Calculated properties

Task: estimate the DD-PBE0 result for V_O in a-InGaZnO<sub>4</sub> (cooling rate 3 K/ps) (site mean) (remark: a learned potential made the glass; not checked against measurements; leaves out sites that trap nothing, so probably too deep for the whole film; some of its traps are shallow in r2SCAN, and may ionise in a larger cell).
Answer: (+2/0) level's depth below the conduction band minimum 0.30 eV, (+2/0) charge transition level below the conduction band minimum, after any downhill hop in each charge state 0.16 eV and E<sub>CBM</sub> − E(+2/0) with both charge states at the same site 0.54 eV